Calculated properties

Within PBE+D3(BJ), an atomically thin sheet of NbSSe (Pm) (1 layer thick) is found to have an energy of cleavage of 0.6 J m-2. NiCoAl (F4̄3m) was studied in DFT-PBE, where its magnetic moment equals 0.4 μB per atom. Within DFT-r2SCAN, a F dopant on an O site (next to 1 In) in Ba₃In₂O₆ (I4/mmm) (8.33% F doping) (remark: doubtful) is found to have a net spin magnetic moment per cell of 0.111 Bohr magnetons and a maximum site-projected spin moment of 0.017 Bohr magnetons. SnGeSeS (Amm2) was studied in DFT-PBE, where its calculated E_gap equals 0.2 eV.